Simulation summary

Within rev-vdW-DF2, the band of the wag of GeH2 bonded to two Si (mixed with the twist of GeH2 bonded to two Si; one mode per cell) at the reacting site before the step Cl* + H* → HCl(g) (with both atoms from the first of two neighbouring top atoms that aren't dimerised (SiH-Cl and GeH-H); each site atom also has an outer H) on Si(001)-2×1 with all other surface sites capped by H (cell area 2.4 nm²) (remark: not checked against measurements) is found to have an infrared intensity (per cell, field normal to the surface) of 0.0 km/mol.
The band of the O-H stretch of OH bonded to Si (one mode per cell) at the reacting site before the step O-SiH3* + H2O → O-SiH2(OH)* + H2 (earlier: SiH3(NiPr2) binds at O-H and loses NiPr2 as HNiPr2) on α-cristobalite SiO2(101) with 4.9 single silanols per nm² (1.6 nm² cell) was studied in rev-vdW-DF2 (remark: not checked against measurements), where its infrared intensity (per cell, field normal to the surface) equals 44 km/mol.